With r2SCAN+rVV10, we obtain for a surface Zr atom (bonded to 6 O, and to O of the adsorbate; 1.6 Å below the adsorbate-free surface's top heavy atom) beside reacted tBuCOOH (split into C5H9O2 (on Zr) and H (on O)) on hydroxylated m-ZrO2(-111) at a bridging OH coverage of 4.5 nm⁻² (at a coverage of 0.75/nm²) (remark: other products may be lower) a shortest bond length Zr-O of 2.02 Å, a longest bond length Zr-O of 2.32 Å and a bond length Zr-O (to the adsorbate) of 2.32 Å. With HSE06 ΔSCF on r2SCAN+rVV10 geometries, we obtain for a surface Hf atom (bonded to 6 O, and to F of the adsorbate; 0.9 Å below the adsorbate-free surface's top heavy atom; one of 2 alike) beside reacted hexafluorobutadiene (split into C4F5 (on Hf and O) and F (on Hf)) on clean monoclinic HfO2(-111) surface (at a coverage of 0.76/nm²) (remark: its lab check passed, but had no case like this; other products may be lower; less sure for a transition metal in a compound) a core-level Hf 4f7/2 binding-energy shift (relative to the substrate's own line) of 0.18 eV. With r2SCAN+rVV10, we obtain for HfO2 + 6.25 at.% Ti (cation basis), orthorhombic Pbca, antipolar (in-plane cell vectors of the polar phase's (001) plane scaled by -2% biaxial strain, own orientation of lowest energy, one special quasi-random Hf30Ti2O64 cell) (remark: not checked against measurements) an energy relative to the polar Pca21 film of -45.3 meV per formula unit. Calculations on a freestanding rutile-type TiO2 (P42/mnm) nanosheet with (100) faces and a thickness of 2 cation layers (clean slab) with one-shot HSE06 on r2SCAN+rVV10 orbitals and geometries (remark: not checked against measurements; the film left that phase as it relaxed, and what it became depends on the search) yield an excess energy per surface area (mean of both faces, relative to the crystal) of 0.682 J/m². Calculations on an O atom (bonded to 4 In; 2.97 Å from the defect) at interstitial H (charge -1; as H on metal; nearest metals In at 1.8 Å, In at 2.1 Å, Zn at 2.6 Å, Ga at 3.1 Å and In at 3.2 Å) in amorphous In-Ga-Zn-O (In:Ga:Zn = 3:1:2) with LAK on r2SCAN geometries (remark: such values missed their lab check; a learned potential made the glass; usually not the lowest form at this charge) yield a quadrupole coupling C_Q of ¹⁷O of -2.27 MHz. Calculations on a Ga atom (bonded to 5 O; 3.88 Å from the defect) at an O vacancy holding two H (charge 0; as two H on metals; the missing O was bonded to 1 In and 2 Ga; nearest metals Ga at 1.9 Å, Ga at 2.0 Å, In at 2.3 Å, In at 3.2 Å and Ga at 3.2 Å) in amorphous InGaO_x (In/Ga = 3/1) with r2SCAN meta-GGA (remark: such values missed their lab check; a learned potential made the glass) yield a quadrupole coupling C_Q of ⁷¹Ga of 7.4 MHz and a field-gradient asymmetry η of 0.66. With PBE0-D3(BJ)//ωB97X-D3(BJ), we obtain for the gas-phase dissociative ionization e⁻ + GaMe2(NC4H8) → GaMe2⁺ + NC4H8 + 2 e⁻ (ligand: pyrrolidino) (remark: not checked against measurements) a thermochemical threshold energy at 0 K of 9.11 eV. With LC-ωPBE-D3(BJ)/SMD//B3LYP-D4, we obtain for Si–N bond cleavage by aqueous OH⁻ in the silicon nitride cluster model Si(NH2)3-NHSi(NH2)3 (extra explicit waters: 3, etchant: 1 M, mechanism: associative) (remark: this method missed its lab check) a Gibbs energy of the fourth transition state relative to the separated reactants (Si-N breaks and 2 H transfers, 25 °C) of 64.1 kJ/mol and a Gibbs energy of the product complex relative to the separated reactants (25 °C) of -12.8 kJ/mol. With PBE0-D3(BJ), we obtain for the gas-phase reaction ZrCl2(OiPr)2 → ZrCl2(OiPr) + OiPr (remark: not checked against measurements) a bond dissociation enthalpy at 298 K of 473.9 kJ/mol and a reaction entropy at 298 K and 1 bar of 195 J/(mol K). With r2SCAN with semicore states, we obtain for an O atom (bonded to 1 In and 2 Ga at 1.81 to 2.14 Å) in low-density a-InGaZnO4 (ρ = 4.75 g/cm³) (undefected host, quenched structure no. 3) (remark: such values missed their lab check; a learned potential made the glass) a quadrupole coupling C_Q of ¹⁷O of 5.30 MHz. Calculations on the reaction Ta(C2H5)Cl4* + H* → TaCl4* + C2H6* on Al-terminated Al3Ta(110) with optB88-vdW//rev-vdW-DF2 (remark: this method puts whole depositions too far uphill; the program warned about an electronic state) yield a reaction energy (each species adsorbed separately) of -1.41 eV. With r2SCAN+rVV10//rev-vdW-DF2, we obtain for N2H4(ad) → 2 NH2(ad) on Mo(110) (NH precoverage: 7.1 nm⁻²) (supercell area of 1.12 nm²) (remark: the same calculation in rev-vdW-DF2 missed its lab check on clean surfaces' barriers; the layer has a lower arrangement that the search missed; the search may have missed a lower arrangement of the layer; any barrier to entering the layer is left out) an energy of the transition state relative to the gas-phase reactant of -0.70 eV.